First-principles data

hexagonal cadmium(II) selenide, interstitial Mg atom / DD-RSH-CAM + a hydrogenic model with r2SCAN's band mass (remark: a lower state may be missing; spin-orbit coupling matters here, and is left out; this method missed its lab check) / trap level E_t − E_v (2+/+): 2.04 eV / trap depth E_c − E_t (2+/+): 0.07 eV / trap level E_t − E_v (+/0): 2.09 eV / trap depth E_c − E_t (+/0): 0.02 eV
splitting of a free BHFCl molecule into neutral BFCl and H fragments / r2SCAN-D4//ωB97X-D3(BJ) (remark: not checked against measurements) / bond dissociation energy at 0 K: 4.29 eV
bcc Mo(110)/bcc Mo(110) contact with an hcp Ti(0001) interlayer (4 atomic planes), bottom-up, matched 15:14:15 in-plane cells, ≤ 0.9% lattice strain, aligned close-packed directions / PBEsol + Landauer transport (remark: the same calculation in r2SCAN missed its lab check on sharp joins of pure metals; an idealized interface) / area-normalized resistance: 2.24 fΩ m² / average reflection probability R: 72.8 % / areal Landauer conductance: 0.3255 ×10¹⁵ S/m²
As substituting for Si at the (114)[1-10] symmetric tilt grain boundary in C11b MoSi2, substituting for Si 0.7 Å from the boundary plane, one solute atom per 0.81 nm² / DFT (r2SCAN) (remark: not checked against measurements) / E_seg relative to a substitutional site in bulk MoSi2 (negative if bound): -0.12 eV
single W adatom on a 2-ML pseudomorphic Ta film on W(110) / transition-state theory on RPBE with r2SCAN+rVV10's prefactor (remark: not checked against measurements; the added element's arrangement is assumed) / single-path hopping rate in the most favorable direction at 25 °C: 15 s⁻¹ / single-path hopping rate in the most favorable direction at 100 °C: 2700 s⁻¹ / single-path hopping rate in the most favorable direction at 250 °C: 950000 s⁻¹ / single-path hopping rate in the most favorable direction at 400 °C: 2.5e+07 s⁻¹
the gas-phase dissociative electron attachment e⁻ + Ta(CH2Ph)Cl4 → Ta(CH2Ph)Cl3⁻ + Cl / PBE0-D3(BJ)//ωB97X-D3(BJ) (remark: not checked against measurements) / minimum energy thermochemically required for the reaction at 0 K: 1.88 eV
SiHI3 adsorbed on CoSi(100) exposing both Co and Si atoms / detailed balance with unit sticking on rev-vdW-DF2 (remark: this method missed its lab check on binding energies; an adsorbate has partly split; some starts fell apart, so it may be short-lived) / log10 of the rate constant for desorption in s⁻¹ at 200 °C: -12.2 / log10 of the rate constant for desorption in s⁻¹ at 300 °C: -7.1 / log10 of the rate constant for desorption in s⁻¹ at 400 °C: -3.5
amorphous 5:1:6 indium-gallium-zinc oxide, Zn atom (neighbours O at 1.88, 1.94 and 2.11 Å; H at 1.62 Å; nearest metal Zn at 2.72 Å; 1.62 Å from the defect) at interstitial H (charge -1; as H on metal; nearest metals Zn at 1.6 Å, In at 2.0 Å, Zn at 3.0 Å, Ga at 3.1 Å and Zn at 3.2 Å) / HSE06 on r2SCAN geometries (remark: such values missed their lab check; a learned potential made the glass; usually not the lowest form at this charge) / zinc-67 quadrupolar coupling C_Q: 30.1 MHz / η (EFG): 0.54
the gas-phase dissociative ionization e⁻ + SiFClI → SiClI + F⁺ + 2 e⁻ / r2SCAN-D4//ωB97X-D3(BJ) (remark: not checked against measurements) / minimum energy thermochemically required for the reaction at 0 K: 22.43 eV
bare (001) surface of the monoclinic polymorph of WO3, ordered monolayer of the thiol C4H10S (R-SH → RS* + H*, R = butyl, H* on a surface anion), 2-molecule cell, 3.69 molecules/nm² / rev-vdW-DF2 (remark: this kind of calculation missed its lab check; such tilts were far too large; protons moved, so the layer isn't quite the equation's product) / average chain tilt angle with respect to the surface normal: 34.5 °
a regular O atom near the interface of amorphous SiO2 on amorphous InGaZnO4, 3.3 Å into the amorphous InGaZnO4 from interface 1, total charge +1, reaction: O-H → H on another O, sought towards the channel's middle / hybrid DFT (HSE06) (remark: one path at one site in one model; may include a change elsewhere in the stack; not checked against measurements) / ΔE‡ (forward): 0.34 eV
amorphous SiCN:H with a hydrogen content of 39 at.% (simulation cell Si36N22C28H54), one NH3 molecule, single-cell bottleneck, center-to-nearest-atom distance 1.88 Å in the pristine glass, closest gas–glass approach 1.65 Å between H and H / r2SCAN on r2SCAN+rVV10 geometries (remark: not checked against measurements; the glass is a bond-switching model; a lower path may be missing) / percolation barrier for permeation through the glass, measured from the free gas: 0.33 eV / overall diffusion barrier along the optimal minimum-energy path (MEP) through the glass, referenced to the lowest-energy site: 1.40 eV
bare molybdenum(110), bis(diethylamino)silane adsorbed, 1.12 nm² periodic slab, gas held at 10 Pa / transition-state theory on rev-vdW-DF2//r2SCAN+rVV10 (remark: this method missed its lab check on desorption; crowded by its periodic images) / log10(equilibrium coverage) of the molecularly adsorbed species at 250 °C, as a fraction of sites and with reactions neglected: 0.0
wurtzite-type Al0.75Sc0.25N with yttrium substituted on 16.7% of the cation sites, (0001) thin film, in-plane biaxial strain +2%, one Al28Sc12Y8N48 quasirandom supercell, homogeneous ferroelectric switching along the path through the planar h-BN-like configuration / DFT-PBEsol (remark: not checked against measurements) / energy barrier for polarization reversal: 100.1 meV per formula unit / energy difference between the reversed and initial states at fixed dopant positions: 1.3 meV per formula unit
amorphous 3:1:1 indium-gallium-zinc oxide, O atom (bonded to 1 In, 1 Ga and 2 Zn; 3.28 Å from the defect) at an O vacancy (charge 0; the missing O was bonded to 3 In; nearest metals In at 1.7 Å, In at 2.0 Å, In at 2.6 Å, Zn at 3.3 Å and In at 3.6 Å) / LAK on r2SCAN geometries (remark: such values missed their lab check; a learned potential made the glass) / ¹⁷O C_Q: -2.87 MHz
initially clean, siloxane-capped alpha-quartz SiO2(0001) after adsorption of 3.5 × 10¹⁴ HCl molecules/cm², reaction HCl(g) → HCl(surface, split or whole), lateral cell area of 1.44 nm² / rev-vdW-DF2//r2SCAN+rVV10 (remark: not checked against measurements; a rebuilt layer, which a real surface needn't reach) / avg. reaction energy, zero to current coverage: -0.76 eV / ΔE_r averaged over the coverage interval starting at 2.8 nm⁻² and ending at this coverage: -1.10 eV